[optB88-vdW//rev-vdW-DF2] CN adsorbed on Al/Ni-terminated NiAl(110) precovered with 6.4 CN per nm², 0.94 nm² surface supercell (remark: the same calculation in rev-vdW-DF2 missed its lab check on clean surfaces; the layer rearranges into a higher form than its reference, and a lower one may exist): formation energy w.r.t. CH4(g) + NH3(g) + H2(g) = 2.93 eV, shift in adsorption energy vs. the clean surface (positive if weaker) = 0.75 eV
[B2GP-PLYP-D3(BJ)//ωB97X-D3(BJ)] the gas-phase dissociative electron attachment e⁻ + Ru(allyl)I(CO) → Ru(allyl)I⁻ + CO (remark: not checked against measurements): 0 K thermochemical limit for the reaction = 0.43 eV
[PBEsol ΔSCF on r2SCAN+rVV10 geometries] uncovered (0001) face of cobalt, Cl atom (in AlCl; bonded to Al) of reacted AlCl3 (split into AlCl (on Co) and 2 × Cl (on Co)), areal coverage of 1.19 per square nanometer (remark: its lab check passed, but had no case like this; other products may be lower): BE(Cl 2p3/2) relative to the Fermi edge with single-line experimental calibration = 198.90 eV
[r2SCAN+rVV10] initially bare GaAs(110), after adsorbing 8.9 Cl per nm², 1.35 nm² cell (remark: a rebuilt layer, which a real surface needn't reach; from a provisional projection): ⟨ICOHP⟩ of Cl–Ga bonds, added Cl bound to 2 Ga = -4.21 eV, ICOBI_avg (Cl–Ga) for added Cl with 2 Cl–Ga bonds = 0.57